Calculated properties

* GaN(0001) with 1.9 × 10¹⁴ HCl/cm² adsorbed on an initial termination of 75% Ga–OH and 25% Ga–H2O, reaction HCl(g) → HCl(surface, split or whole), surface area of 1.05 nm² per cell: r²SCAN+rVV10 (remark: not checked against measurements; a rebuilt layer, which a real surface needn't reach; the polar slab has an unscreened field; the starting surface has a lower form) integral reaction energy at this coverage, averaged from zero coverage -1.87 eV, average reaction energy from 1.0 per nm² to this coverage -2.09 eV
* F/Pd(111) with 15.3 F atoms nm⁻² adsorbed on the originally clean surface, reaction 1/2 F2(g) → F(surface), surface area of 0.79 nm² per cell: r²SCAN+rVV10 (remark: this method missed its lab check; a rebuilt layer, which a real surface needn't reach; its electronic state is in doubt; r2SCAN+rVV10's magnetism here may be an artefact) integral reaction energy at this coverage, averaged from zero coverage -2.23 eV, average reaction energy from 11.5 per nm² to this coverage -2.07 eV
* SnO2(110) (rutile, initially clean) following 1:2 O-to-Br exchange of 7.0 O/nm², reaction O(surface) + Br2(g) → 2 Br(surface) + 1/2 O2(g), surface area of 1.29 nm² per cell: rev-vdW-DF2//r²SCAN+rVV10 (remark: not checked against measurements; a rebuilt layer, which a real surface needn't reach; sensitive to the slab's thickness) integral reaction energy at this coverage, averaged from zero coverage 0.73 eV
* initially bare Si0.5Ge0.5(100), with buckled dimers (p(2×2)), after adsorbing 13.1 Br per nm², reaction 1/2 Br2(g) → Br(surface), 1.23 nm² cell: HSE06//r²SCAN+rVV10 (remark: r2SCAN+rVV10 missed its lab check on metals; a rebuilt layer, which a real surface needn't reach; one random arrangement of the alloy) average reaction energy from 9.8 per nm² to this coverage -0.91 eV
* N/Rh(111) with 8.0 N atoms nm⁻² adsorbed on the originally clean surface, reaction 1/2 N2(g) → N(surface), surface area of 0.75 nm² per cell: RPBE//r²SCAN+rVV10 (remark: r2SCAN+rVV10 missed its lab check; r2SCAN+rVV10's magnetism here may be an artefact) integral reaction energy at this coverage, averaged from zero coverage 0.44 eV, average reaction energy from 5.4 per nm² to this coverage 1.11 eV
* F/Ag(100) with 24.1 F atoms nm⁻² adsorbed on the originally clean surface, reaction F(g) → F(surface), surface area of 1.33 nm² per cell: rev-vdW-DF2//r²SCAN+rVV10 (remark: r2SCAN+rVV10 missed its lab check; a rebuilt layer, which a real surface needn't reach) integral reaction energy at this coverage, averaged from zero coverage -3.43 eV
* β-Si3N4(0001) precovered with 6.0 F nm⁻² and 6.0 NH nm⁻², with a further 5.3 HF nm⁻² adsorbed, reaction HF(g) → HF(surface, split or whole), surface area of 1.50 nm² per cell: r²SCAN+rVV10 (remark: not checked against measurements; a rebuilt layer, which a real surface needn't reach) average reaction energy from 4.0 per nm² to this coverage -1.27 eV
* siloxane-bridged α-quartz SiO2(0001) with 2.8 HBr/nm² adsorbed on the bare surface, reaction HBr(g) → HBr(surface, split or whole), surface area of 1.44 nm² per cell: r²SCAN+rVV10 (remark: not checked against measurements; a rebuilt layer, which a real surface needn't reach) integral reaction energy at this coverage, averaged from zero coverage -0.69 eV, average reaction energy from 1.4 per nm² to this coverage -0.62 eV
* AlN(10-10) with NH2 singly capping each uppermost Al and H singly capping each uppermost N, 4.3 NH2 per nm² of which are substituted by Br, reaction NH2(surface) + HBr(g) → Br(surface) + NH3(g), surface area of 0.93 nm² per cell: HSE06//r²SCAN+rVV10 (remark: not checked against measurements) integral reaction energy at this coverage, averaged from zero coverage -0.85 eV, average reaction energy from 2.2 per nm² to this coverage -0.77 eV
* initially bare hexagonal La2O3(0001), after replacing 0.8 O per nm² by 2 Br each, reaction O(surface) + 2 HBr(g) → 2 Br(surface) + H2O(g), 1.20 nm² cell: RPBE//r²SCAN+rVV10 (remark: not checked against measurements) integral reaction energy at this coverage, averaged from zero coverage -1.82 eV
* S/Ir(100) with 6.8 S atoms nm⁻² adsorbed on the originally clean surface, reaction H2S(g) → S(surface) + H2(g), surface area of 1.18 nm² per cell: RPBE//r²SCAN+rVV10 (remark: r2SCAN+rVV10 missed its lab check) integral reaction energy at this coverage, averaged from zero coverage -2.01 eV
* Cl-covered Si(111) at 15.6 Cl atoms/nm², starting from the clean (2×2) reconstruction with adatoms and rest atoms, reaction HCl(g) → Cl(surface) + 1/2 H2(g), surface area of 1.53 nm² per cell: rev-vdW-DF2//r²SCAN+rVV10 (remark: r2SCAN+rVV10 missed its lab check on metals; a rebuilt layer, which a real surface needn't reach) integral reaction energy at this coverage, averaged from zero coverage -1.03 eV
* initially bare Au(100), after adsorbing 8.9 F per nm², reaction HF(g) → F(surface) + 1/2 H2(g), 1.34 nm² cell: RPBE//r²SCAN+rVV10 (remark: r2SCAN+rVV10 missed its lab check; a rebuilt layer, which a real surface needn't reach) integral reaction energy at this coverage, averaged from zero coverage 1.20 eV
* Br/Nb(110) with 9.8 Br atoms nm⁻² adsorbed on the originally clean surface, reaction HBr(g) → Br(surface) + 1/2 H2(g), surface area of 0.92 nm² per cell: RPBE//r²SCAN+rVV10 (remark: r2SCAN+rVV10 missed its lab check) integral reaction energy at this coverage, averaged from zero coverage -1.47 eV
* clean (100) surface of cubic TaN after uptake of 2.6 H atoms/nm², reaction H(g) → H(surface), surface area of 0.77 nm² per cell: r²SCAN+rVV10 (remark: not checked against measurements; r2SCAN+rVV10's magnetism here may be an artefact; the starting surface has a lower form) integral reaction energy at this coverage, averaged from zero coverage -2.79 eV
* monolayer H-terminated Ge(111) (one H per top Ge atom) after uptake of a further 1.6 H atoms per nm², reaction 1/2 H2(g) → H(surface), surface area of 1.25 nm² per cell: RPBE//r²SCAN+rVV10 (remark: r2SCAN+rVV10 missed its lab check on metals; a rebuilt layer, which a real surface needn't reach) integral reaction energy at this coverage, averaged from zero coverage 0.43 eV
* H/Ru(10-10) with 13.1 H atoms nm⁻² adsorbed on the originally clean surface, reaction 1/2 H2(g) → H(surface), surface area of 0.92 nm² per cell: r²SCAN+rVV10 (remark: this method missed its lab check; r2SCAN+rVV10's magnetism here may be an artefact) integral reaction energy at this coverage, averaged from zero coverage -0.61 eV, average reaction energy from 8.7 per nm² to this coverage -0.53 eV
* initially clean a-Al2O3 after O → 2 Br exchange at 5.4 O sites per nm², reaction O(surface) + Br2(g) → 2 Br(surface) + 1/2 O2(g), surface area of 1.11 nm² per cell: RPBE//r²SCAN+rVV10 (remark: not checked against measurements; a rebuilt layer, which a real surface needn't reach; one patch of a glass that a learned potential made; the slab may be too thin) integral reaction energy at this coverage, averaged from zero coverage 0.99 eV
* Cl/Co(0001) with 1.6 Cl atoms nm⁻² adsorbed on the originally clean surface, reaction Cl(g) → Cl(surface), surface area of 0.63 nm² per cell: r²SCAN+rVV10 (remark: this method missed its lab check) integral reaction energy at this coverage, averaged from zero coverage -4.00 eV
* initially bare Al(100), after adsorbing 6.3 I per nm², reaction HI(g) → I(surface) + 1/2 H2(g), 1.27 nm² cell: rev-vdW-DF2//r²SCAN+rVV10 (remark: r2SCAN+rVV10 missed its lab check; a rebuilt layer, which a real surface needn't reach) integral reaction energy at this coverage, averaged from zero coverage -1.48 eV
* ZrN(100) slab, initially bare, with Br surface coverage of 2.4 atoms per square nanometre, reaction 1/2 Br2(g) → Br(surface), surface area of 0.84 nm² per cell: r²SCAN+rVV10 (remark: not checked against measurements) integral reaction energy at this coverage, averaged from zero coverage -3.11 eV, average reaction energy from 1.2 per nm² to this coverage -2.99 eV
* surface-hydroxylated bixbyite Y2O3(111) (3.1 × 10¹⁴ bridging OH/cm²) after HCl uptake of 2.1 × 10¹⁴ cm⁻², reaction HCl(g) → HCl(surface, split or whole), surface area of 1.94 nm² per cell: RPBE//r²SCAN+rVV10 (remark: not checked against measurements; a rebuilt layer, which a real surface needn't reach) integral reaction energy at this coverage, averaged from zero coverage -1.68 eV, average reaction energy from 1.0 per nm² to this coverage -1.48 eV
* (11-20) face of 4H-SiC, initially bare, after uptake of 7.5 Br per square nanometre, reaction 1/2 Br2(g) → Br(surface), surface area of 1.07 nm² per cell: RPBE//r²SCAN+rVV10 (remark: r2SCAN+rVV10 missed its lab check on metals) integral reaction energy at this coverage, averaged from zero coverage -1.13 eV, average reaction energy from 3.7 per nm² to this coverage -0.90 eV
* Br/Mo(100) with 2.5 Br atoms nm⁻² adsorbed on the originally clean surface, reaction HBr(g) → Br(surface) + 1/2 H2(g), surface area of 0.79 nm² per cell: r²SCAN+rVV10 (remark: this method missed its lab check; r2SCAN+rVV10's magnetism here may be an artefact) integral reaction energy at this coverage, averaged from zero coverage -2.76 eV
* initially bare NiSi(010), in the setting Pnma, whose b is the shortest axis, after adsorbing 21.3 O per nm², reaction H2O(g) → O(surface) + H2(g), 1.13 nm² cell: rev-vdW-DF2//r²SCAN+rVV10 (remark: not checked against measurements; a rebuilt layer, which a real surface needn't reach; the starting surface has a lower form) integral reaction energy at this coverage, averaged from zero coverage -1.41 eV
* initially bare W(100), after adsorbing 1.3 F per nm², reaction HF(g) → F(surface) + 1/2 H2(g), 0.80 nm² cell: r²SCAN+rVV10 (remark: this method missed its lab check; r2SCAN+rVV10's magnetism here may be an artefact) integral reaction energy at this coverage, averaged from zero coverage -1.90 eV
* InP(110) slab, initially bare, with Br surface coverage of 1.4 atoms per square nanometre, reaction Br(g) → Br(surface), surface area of 1.47 nm² per cell: RPBE//r²SCAN+rVV10 (remark: r2SCAN+rVV10 missed its lab check on metals) integral reaction energy at this coverage, averaged from zero coverage -2.15 eV
* fluorinated monoclinic HfO2(001) at 7.6 bridging F per square nanometre, following adsorption of 5.7 HF per square nanometre, reaction HF(g) → HF(surface, split or whole), surface area of 1.05 nm² per cell: rev-vdW-DF2//r²SCAN+rVV10 (remark: not checked against measurements; a rebuilt layer, which a real surface needn't reach; the starting surface has a lower form) integral reaction energy at this coverage, averaged from zero coverage -1.35 eV, average reaction energy from 3.8 per nm² to this coverage -1.06 eV
* HfN(100) slab, initially bare, with F surface coverage of 19.6 atoms per square nanometre, reaction HF(g) → F(surface) + 1/2 H2(g), surface area of 0.81 nm² per cell: r²SCAN+rVV10 (remark: not checked against measurements; a rebuilt layer, which a real surface needn't reach; the slab may be too thin) integral reaction energy at this coverage, averaged from zero coverage -2.04 eV
* TiN(100) slab, initially bare, with S surface coverage of 16.8 atoms per square nanometre, reaction H2S(g) → S(surface) + H2(g), surface area of 0.71 nm² per cell: r²SCAN+rVV10 (remark: not checked against measurements; a rebuilt layer, which a real surface needn't reach; the slab may be too thin) integral reaction energy at this coverage, averaged from zero coverage -0.12 eV
* initially clean rutile GeO2(110) with 5.6 adsorbed HCl molecules per nm², reaction HCl(g) → HCl(surface, split or whole), surface area of 1.07 nm² per cell: HSE06//r²SCAN+rVV10 (remark: not checked against measurements; sensitive to the slab's thickness) integral reaction energy at this coverage, averaged from zero coverage -0.91 eV, average reaction energy from 3.7 per nm² to this coverage -0.18 eV
* hydroxylated monoclinic ZrO2(001) surface bearing 7.5 bridging OH/nm², after 5.6 OH/nm² were substituted by Br, reaction OH(surface) + HBr(g) → Br(surface) + H2O(g), surface area of 1.07 nm² per cell: (RPA+rSE)@PBEsol//r²SCAN+rVV10 (remark: not checked against measurements; rSE may overbind here) integral reaction energy at this coverage, averaged from zero coverage 0.07 eV